We ran GGA-PBEsol on tetragonal SrCuTeF (space group P4/nmm, #129) and found that its volume is 20.0 Å^3/atom. We ran GGA-PBEsol on Ag4CuAuNb2Te8 (space group I-4m2) (at 4.5 GPa) and found that its volume is 26.0 Å^3/atom.